Simulation summary

Crystal; Symmetry; Case; Method; Remark; Surface energy [J/m²]
Ta3Mo8(100) slab; C2/m, #12; d_slab = 11.3 Å; EAM (force field); -; 2.81
Fe2CuAl3(110) slab; P4/mmm, #123; d_slab = 6.1 Å; DFT-PBEsol; -; 2.04
TeSe(010) slab; P2_12_12_1, #19; d_slab = 13.1 Å; DFT (r2SCAN); doubtful: it includes the strain energy of another functional's geometry; 0.10
IrRh2CoAl4(10-10) slab; R-3m, #166; d_slab = 4.8 Å; DFT (r2SCAN); -; 2.38
La5PtZn4(110) slab; P4/mmm, #123; d_slab = 5.2 Å; DFT (r2SCAN); doubtful: the cells may differ in a second way, such as a distortion that only some of them made, so their differences needn't come from the stated change; 0.86
NbTi2C3(10-10) slab; P-3m1, #164; d_slab = 5.3 Å; DFT-PBEsol; -; 3.98
Nb4Mo3Cr(110) slab; P4/mmm, #123; d_slab = 6.7 Å; SOGGA; doubtful: it includes the strain energy of another functional's geometry; 3.04
Ti2InN; P63/mmc; (10-10) surface, 10.6 Å film; SevenNet-l3i5 (machine-learned potential); -; 1.44
Nb2Co2In(100) slab; P4/mbm, #127; d_slab = 3.5 Å; DFT (r2SCAN); -; 2.07
ThCd2(11-20) slab; P6/mmm, #191; d_slab = 10.0 Å; HISS; doubtful: it includes the strain energy of another functional's geometry; 1.02
MgPd5Al4(110) slab; P4/mmm, #123; d_slab = 8.6 Å; DFT-PBEsol; -; 1.39
Ti4SbN2S(11-20) slab; P-6m2, #187; d_slab = 7.9 Å; HSEsol; doubtful: it includes the strain energy of another functional's geometry; 1.77
Fe4Pd3Ni(010) slab; C2/m, #12; d_slab = 4.1 Å; hybrid DFT (HSE06); doubtful: it includes the strain energy of another functional's geometry; 1.69
MnP-type palladium monosilicide(110) slab; Pnma, #62; d_slab = 4.4 Å; r2SCAN+SOC; doubtful: it includes the strain energy of another functional's geometry; 1.48
RuIrO4(110) slab; I4_1md, #109; d_slab = 4.5 Å; DFT (LDA); doubtful: it includes the strain energy of another functional's geometry; 2.46
Hf8Al(001) slab; I4/mmm, #139; d_slab = 4.3 Å; MS-PBEl; doubtful: it includes the strain energy of another functional's geometry; 1.60